DFT results

Q: What does r2SCAN give for NbNi3 on Si(001)?
A: The interfacial energy γ is 0.00 J m⁻².

Task: estimate the r2SCAN result for the TiB<sub>2</sub>/InAlP<sub>2</sub> (001) interface.
Answer: interfacial energy γ 1.82 J m⁻²

Task: estimate the r2SCAN result for the Au<sub>3</sub>Zn/GaN (0001) interface.
Answer: interfacial energy γ 1.30 J m⁻²

Q: What does r2SCAN give for MoIr on c-BN(001)?
A: The interfacial energy γ is 4.01 J m⁻².

Task: estimate the r2SCAN result for the TaB/InAlAs<sub>2</sub> (001) interface.
Answer: interfacial energy γ 2.07 J m⁻²

Q: What does r2SCAN give for the LaB<sub>6</sub>/O-terminated diamond (111) interface?
A: The interfacial energy γ is -6.52 J m⁻².

Q: What does r2SCAN give for the ZrIr<sub>2</sub>/Si (111) interface?
A: The interfacial energy γ is -0.08 J m⁻².

Q: What does r2SCAN give for ZrW2 on GaAs(001)?
A: The interfacial energy γ is 0.28 J m⁻².